DFT results

DD-PBE0 on HSE06 geometries gives K_Al in wurtzite AlN (charge +1, spin 3/2, about C3v symmetry, nucleus: Al with 4 N at 1.86 to 1.89 Å, 1.89 Å from the atom with the most spin, mean of 6 alike) (remark: a state with opposed spins is lower; the ground state is unsure; the sign means little, as η is near 1) an e²qQ/h of ²⁷Al of 4.65 MHz.
HSE06 hybrid DFT gives H_i close to the Ge(001)–HfO₂ boundary (d = 2.3 Å into Ge, interface 2, lower Ge (001)/HfO₂, q = +1: bonded to 2 Ge, q = -1: bonded to 1 Ge) (remark: one site in one model; a metastable level; this method missed its lab check) a thermodynamic transition level ε(+1/0) relative to the Ge valence band maximum of 0.42 eV, a distance of the (+1/0) trap level below EC of Ge of 0.24 eV, a defect level (+1/0) above EV of a-HfO₂ of 2.24 eV and an EC − Et (+1/0, a-HfO₂) of 3.31 eV.